DFT results

Calculations on N$_{7}$Ru$_{3}$Ti$_{2}$Zr$_{2}$ in R3m with r2SCAN yield an electronic DOS in a window of about ±0.4 eV centered on the Fermi energy of 0.284 states/eV per atom.